Calculated properties

Compound; Case; Method; Remark; Result
dried amorphous SiO2, with strained, exposed Si and 1.4 free OH per nm²; reaction O-H* + Hf(MeCp)2Me(OMe) → O-Hf(MeCp)2Me* + MeOH (Hf(MeCp)2Me(OMe) = methoxo(methyl)bis(methylcyclopentadienyl)hafnium), 1.45 nm² cell; optB88-vdW//r²SCAN+rVV10; "r2SCAN+rVV10 missed its lab check on barriers; one patch of a glass that a learned potential made; the slab has a lower form"; "transition-state energy relative to the adsorbed state 1.37 eV; apparent barrier (transition state vs. separated reactants) -0.90 eV"
pristine Cu(111); "reaction Al(iBu)3 → AlC8H18* + C4H8* + H* (in which further bonds part too; Al(iBu)3 = triisobutylaluminium), 1.48 nm² cell, gas at 10 Pa"; transition-state theory on rev-vdW-DF2//r²SCAN+rVV10; "this method missed its lab check on sticking probabilities; a by-product's leaving isn't counted; a lower path may exist; assumes that the H is carried off; other bonds change too"; "log10 of the net turnover frequency in s⁻¹ at 150 °C, neglecting competing reactions 3.1; log10 of the net turnover frequency in s⁻¹ at 250 °C, neglecting competing reactions 3.7; log10 of the net turnover frequency in s⁻¹ at 350 °C, neglecting competing reactions 2.9; log10 of the net turnover frequency in s⁻¹ at 450 °C, neglecting competing reactions 2.2"
amorphous HfO2 with 6.7 OH/nm²; "reaction O-H* + Hf(NO3)4 → O-Hf(NO3)3* + HNO3 at a full inhibitor layer of acetic acid (bound by AcOH + OH* → C2H3O2* + H2O; 6.7 per nm²), less one molecule per cell,, 1.19 nm² cell, gas at 10 Pa"; transition-state theory on optB88-vdW//r²SCAN+rVV10; "not checked against measurements; a surface atom is drawn up, over an unknown barrier; from a constrained structure, not a true saddle; one patch of a glass that a learned potential made; with estimated vibrations"; "Arrhenius parameter Ea for the rate constant from the adsorbed state at 250 °C 1.10 eV; log10 of the surface reaction rate constant relative to the adsorbed state, k in s⁻¹, T = 250 °C 2.6; log10 of the backward rate constant (s⁻¹) at 250 °C 8.7; log10 of the reactive sticking coefficient at 250 °C -3.2"
bare TiN(100); "reaction [C2H5O]* + Mo(cht)(CO)3 → [C2H5O]Mo(cht)(CO)2* + CO (Mo(cht)(CO)3 = tricarbonyl(cycloheptatriene)molybdenum) at a full inhibitor layer of ethanol (bound by EtOH → C2H5O* + ½ H2; 6.7 per nm²), 1.78 nm² cell, gas at 10 Pa"; transition-state theory on rev-vdW-DF2//r²SCAN+rVV10; "not checked against measurements; from a constrained structure, not a true saddle; its electronic state is in doubt; the final products' energy is unknown; with estimated vibrations"; "log10 of the net turnover frequency in s⁻¹ at 150 °C, neglecting competing reactions -58.3; log10 of the net turnover frequency in s⁻¹ at 250 °C, neglecting competing reactions -47.8; log10 of the net turnover frequency in s⁻¹ at 350 °C, neglecting competing reactions -40.6"